Simulation summary

| crystal | space group | system | theory | result |
|---|---|---|---|---|
| Au6 Ga1 Zn1 | Cmmm | +1.5% shear strain between [010] and [100] | GGA-PBEsol | mean density of states in a window of roughly ±0.2 eV centred on EF 0.289 states/eV per atom; strain energy 0.552 meV per atom; shear stress component 0.678 GPa |
| Cu2 Ga2 La1 | P4/nmm | - | GGA-PBEsol | mean density of states in a window of roughly ±0.2 eV centred on EF 0.666 states/eV per atom |
| Cr1 In1 Pt6 | P4/mmm | - | OFR2 | mean density of states in a window of roughly ±0.2 eV centred on EF 1.042 states/eV per atom; spin polarization P close to the Fermi level 41.94 %; maximum atom-resolved spin moment 2.700 μB |
| Co1 Cr2 Se4 | C2/m | +3% biaxial strain in the (001) plane, other dimensions held | LDA | mean density of states in a window of roughly ±0.2 eV centred on EF 0.653 states/eV per atom; spin polarization P close to the Fermi level 22.06 %; maximum atom-resolved spin moment 2.868 μB |